DFT results

r2SCAN run on orthorhombic Ni5Rh6Pt (Cmmm, no. 65) finished: platinum electric field gradient (Vzz) = -5.82 ×10²¹ V/m², Pt-site field-gradient asymmetry parameter = 0.89
r²SCAN with spin–orbit coupling run on orthorhombic TaNiTe5 (Cmcm, no. 63) (remark: The undoped crystal's own electrons and holes change the coefficient by 10 μV/K or more up to 10²¹ per cm³ at 300 K, up to 10²¹ at 600 K and up to 10²¹ at 900 K, and the second set's often at heavier doping and lower temperature too. Those values, of which some even have their sign reversed, hang on the overlap, and on giving electrons and holes the same relaxation time. r2SCAN can close a real gap. HSE06 gives these bands no gap) finished: Sc (undoped, 300 K) = -13 uV/K, Sc (undoped, 600 K) = -24 uV/K, Sc (undoped, 900 K) = -38 uV/K
r²SCAN with HSE06 band edges run on HfSnO4 (Cmmm), interstitial Sn, in the growth that favours it most (remark: further charges may be stable) finished: defect formation energy of the +2 charge state for EF at the valence band edge = -0.40 eV
r²SCAN+rVV10 with HSE06 band edges run on P63mc CdSe(11-20) on Pbca ZnAs(100) finished: valence-band edge of CdSe above that of ZnAs = -1.24 eV, conduction-band edge of CdSe above that of ZnAs = -0.70 eV
r²SCAN with HSE06 band edges run on orthorhombic Sn7GeO16 (Immm, no. 71), Sb substitutional on Ge (Sb(Ge)), in the growth limit that most favours this defect (remark: further charges may be stable; Its formation energy is below zero at every Fermi level, so either the crystal takes up this defect in bulk, or a competing phase that would limit it isn't listed) finished: defect formation energy of the +1 charge state for EF at the valence band edge = -3.12 eV, defect formation energy of the 0 charge state for EF at the valence band edge = -0.30 eV
r²SCAN+rVV10 run on triclinic AuPaCl6 (P-1, no. 2), 197Au Mössbauer spectrum finished: gold quadrupole splitting Δ = -3.72 mm/s, gold electric field gradient (Vzz) = -34.3 ×10²¹ V/m², Au-site field-gradient asymmetry parameter = 0.38
r²SCAN+rVV10 run on PtRhTe6 (R-3) finished: platinum electric field gradient (Vzz) = -2.55 ×10²¹ V/m², Pt-site field-gradient asymmetry parameter = 0.00
r²SCAN+U shifted to the HSE06 gap run on MgCo3FeO8 (C2/m) finished: birefringence at a wavelength of 589 nm = 0.583
r²SCAN with spin–orbit coupling run on monoclinic CoIr5 (C2/m, no. 12) finished: mL(Co) with the spin axis along [0.88 0 1] = 0.073 μB, μ_orb of Co (spins ∥ b) = 0.059 μB
r²SCAN with spin–orbit coupling run on rhombohedral MnAgAu4Al2 (R-3m, no. 166) finished: magnetocrystalline anisotropy energy per unit volume = 0.79 MJ/m³, magnetic anisotropy energy (MAE) = 0.65 meV per magnetic atom
r2SCAN run on CrRhPt (C2/m) finished: platinum electric field gradient (Vzz) = 8.20 ×10²¹ V/m², Pt-site field-gradient asymmetry parameter = 0.20
r²SCAN with spin–orbit coupling run on orthorhombic VRhSi (Pnma, no. 62) finished: mL(V) with spins along the c direction = -0.003 μB
r2SCAN run on Y2IrPt3Ga4 (P-4m2), 193Ir Mössbauer spectrum finished: iridium quadrupole splitting Δ = 1.16 mm/s, iridium electric field gradient (Vzz) = 7.50 ×10²¹ V/m², Ir-site field-gradient asymmetry parameter = 0.00
r2SCAN run on CaIr3Ge7 (R-3c) finished: magnitude of the Ir quadrupole coupling constant = 133 MHz, Ir NQR frequency ν_NQR (highest line) = 71.3 MHz
r²SCAN with spin–orbit coupling run on rhombohedral Ta2Co3Zn2 (R-3m, no. 166) finished: mL(Ta) with spins along the c direction = 0.019 μB, Ta orbital moment for magnetization along the a axis = 0.008 μB
r2SCAN run on tetragonal FePd6Au (P4/mmm, no. 123), 197Au Mössbauer spectrum finished: gold quadrupole splitting Δ = 0.25 mm/s, gold electric field gradient (Vzz) = 2.39 ×10²¹ V/m², Au-site field-gradient asymmetry parameter = 0.00